HfTiBr5I (space group Cm, No. 8); rVV10 (remark: doubtful: the cell and its end members may not have kept one structure); mixing enthalpy with respect to Amm2 Ti2Br5I and Amm2 Hf2Br5I -29.13 meV per atom